Calculated properties

formula, space group, case, method, remark, result
LiCaMgSiN₃, C2/m, -, r2SCAN meta-GGA, -, electron polaron mass 2.2 m_e
Mo (110) contact to monolayer SnSe, -, -, r2SCAN+rVV10, the sheet didn't stay whole, spacing 2.022 Å
ordered Cr₂In₀.₅Al₀.₅C, P6̄m2, -, r2SCAN meta-GGA, -, Curie Weiss temperature -465 K
AlCmO3, R-3c, -, r2SCAN+SOC, -, magnetic anisotropy constant 1.13 MJ/m³; magnetic anisotropy energy 0.37 meV per magnetic atom
tetragonal HfSiS (001)/CdSb-type ZnAs (100), -, -, r2SCAN+rVV10 with HSE06 band edges, this method failed a lab check: a barrier's change between two metals on one substrate, electron barrier 0.30 eV; hole barrier 0.61 eV
Nb2Fe3Al, P63/mmc, -, r2SCAN+SOC, -, "orbital moments (spins along c, Nb) 0.001 μB; orbital moments (spins along c, Fe) 0.047 μB; orbital moments (spins along a, Fe) 0.051 μB"
BaCu, Pnma, -, r2SCAN meta-GGA, -, plasma frequency 2.07 eV; rms Fermi velocity 3.79 ×10⁵ m/s; resistivity times mean free path 49.3 ×10⁻¹⁶ Ω m²; lowest plasma frequency 1.90 eV; highest plasma frequency 2.38 eV; resistivity times mean free path along best axis 43.2 ×10⁻¹⁶ Ω m²
CaBi₂Se₄, R3̄m, -, HSE06+SOC, -, "undoped Seebeck coefficient (c, 900 K) -86 μV/K"
Ni9PdSb2, P4/mmm, -, r2SCAN+SOC, -, magnetic anisotropy constant 0.25 MJ/m³; magnetic anisotropy energy 0.046 meV per magnetic atom
Ag₃SbSe₂S₂, C2, F replacing S, HSE06 hybrid DFT, -, transition level above valence band (+1/-1) 0.71 eV; transition level below conduction band (+1/-1) 0.37 eV
Y3Mg3RhIr2, P-62m, -, r2SCAN meta-GGA, -, lowest plasmon 12.05 eV; width of hyperbolic range 0.00 eV
"glassy Fe-P (25 at.% P, balance Fe)", -, -, r2SCAN meta-GGA, a learned potential made the glass, Young's modulus 129.356 GPa
Cu₂ZnSnSe₃S, P1, "Mn replacing Sn, at the chemical potential limit most favorable to the defect", r2SCAN with HSE06 band edges, further charges may be stable, formation energy with Fermi level in mid gap 1.36 eV
Cs₂PdF₅, P4/mmm, -, r2SCAN shifted to the HSE06 gap, -, Abbe number 4.1
CrNb₂Se₄, C2/m, -, r2SCAN+SOC, -, magnetic anisotropy constant 0.16 MJ/m³
orthorhombic CoAsS (010)/tetragonal AlGaAs₂ (001) [zincblende (100)] heterojunction, -, -, r2SCAN+rVV10 with HSE06 band edges, this method missed its lab check, valence offset (film less substrate) -0.50 eV; conduction offset (film less substrate) -0.51 eV
SnVS₂, R3̄m, -, r2SCAN meta-GGA, -, daylight through a 10 nm film 43 %
post-perovskite calcium tin oxide, -, mobile holes (h⁺), HSE06+SOC, -, highest power factor over relaxation time (300 K) 29 ×10¹⁰ W/(m K² s); highest power factor over relaxation time (600 K) 48 ×10¹⁰ W/(m K² s); highest power factor over relaxation time (900 K) 54 ×10¹⁰ W/(m K² s)
cubic perovskite CsYbF₃, -, -, HSE06+SOC, "The holes are so heavy that they may hop rather than move in bands, which the calculation assumes", undoped Seebeck coefficient (900 K) -602 μV/K
CaZrSi2O7, C2, -, r2SCAN meta-GGA, -, vibrational entropy (50 K) 9 J/(mol K)
AuScS₂, P2/c, -, r2SCAN meta-GGA, -, field gradient Vzz (Au) -42.2 ×10²¹ V/m²; field gradient's asymmetry (Au) 0.05; quadrupole coupling size (Au) 558 MHz; highest NQR line (Au) 279 MHz
AgHgCl, Pmn2₁, -, r2SCAN+rVV10 shifted to the HSE06 gap, -, refractive index at 589 nm 1.86
Zr2NiRuSb2, I-42d, -, GW (G0W0@r2SCAN), -, calculated band gap 0.8 eV
BaAl₄O₇, Pnma, "Ba self-interstitial, at the chemical potential limit most favorable to the defect", r2SCAN with HSE06 band edges, further charges may be stable, formation energy with Fermi level in mid gap 0.53 eV